Hf4SeSTe6 [P3m1] by HSE06+D3(BJ) (remark: doubtful: it includes the strain energy of another functional's geometry) → formation energy referenced to the P-3m1 phases of Hf2SeTe3 and Hf2STe3 -0.737 meV/atom